Calculated properties

Q: What does r²SCAN give for CuInTe2 [I-42d]?
A: The energy of formation is -0.4 eV/atom.
Experimentally, it has a formation enthalpy of -107.1 kJ/mol, or -0.2775 eV/atom.

Task: estimate the r²SCAN+rVV10 result for tetragonal Al1 F4 K1 [P4/mbm].
Answer: energy of formation -3.7 eV/atom

Task: estimate the r²SCAN result for tetragonal Pd3 W1 [I4/mmm].
Answer: energy of formation 0.0 eV/atom

Task: estimate the r²SCAN+U result for CuTi16V7O40 [P-1].
Answer: energy of formation -3.0 eV/atom

Task: estimate the r²SCAN result for monoclinic La2 O9 Ti3 [P2/m].
Answer: energy of formation -3.6 eV/atom

Q: What does r²SCAN+U give for monoclinic Mg1 O6 Si2 V1 [P2_1/c]?
A: The energy of formation is -2.9 eV/atom.

Q: What does r²SCAN give for monoclinic Co3 Ni1 Si4 [P2_1]?
A: The energy of formation is -0.5 eV/atom.

Task: estimate the r²SCAN result for monoclinic Ce2 Hf1 O5 [C2/c].
Answer: energy of formation -3.7 eV/atom

Task: estimate the r²SCAN+rVV10 result for Li3ZnGa2AlS7 [P1].
Answer: energy of formation -1.2 eV/atom

Task: estimate the r²SCAN+rVV10 result for cubic Bi1 Na3 Te3 [P2_13].
Answer: energy of formation -0.8 eV/atom

Task: estimate the r²SCAN result for fluoroperovskite CsCaF3.
Answer: energy of formation -3.7 eV/atom

Task: estimate the r²SCAN result for Ir4Sn5 [P-4c2].
Answer: energy of formation -0.2 eV/atom

Task: estimate the r²SCAN result for cubic In2 Pd1 Pt1 [Fm-3m].
Answer: energy of formation -0.5 eV/atom

Q: What does HSEsol give for monoclinic Br8 Cl16 Cs7 Cu1 Pt4 [Cm]?
A: The energy of formation is -1.2 eV/atom.

Task: estimate the r²SCAN0 result for tetragonal Ba31 N1 O31 Y1 [P4mm].
Answer: energy of formation -2.7 eV/atom

Task: estimate the r²SCAN result for orthorhombic Ir2 Nd2 O7 [Imm2].
Answer: energy of formation -2.2 eV/atom

Q: What does r²SCAN give for LiReO4 [P-1]?
A: The energy of formation is -2.0 eV/atom.
Experimentally, LiReO4 (phase not stated) has a formation enthalpy of -253.4 kcal/mol (298 K).

Q: What does HSE06 give for triclinic Bi4 In1 S24 Y11 [P-1]?
A: The energy of formation is -1.7 eV/atom.

Task: estimate the r²SCAN result for tetragonal Br2 Cl4 Li2 Ti1 [P4_2/mnm].
Answer: energy of formation -1.8 eV/atom

Task: estimate the r²SCAN result for tetragonal Au4 Pd3 Pt5 [P4/mmm].
Answer: energy of formation 0.0 eV/atom

Task: estimate the r²SCAN+rVV10 result for rhombohedral Cs1 La1 O2 [R-3m].
Answer: energy of formation -2.9 eV/atom

Task: estimate the r²SCAN result for orthorhombic B8 Mn9 Si2 [Immm].
Answer: energy of formation -0.4 eV/atom

Task: estimate the r²SCAN result for rhombohedral Al7 Co1 O12 [R-3].
Answer: energy of formation -3.0 eV/atom

Task: estimate the r²SCAN result for tetragonal Al4 Co2 Ga1 Zr1 [I4/mmm].
Answer: energy of formation -0.5 eV/atom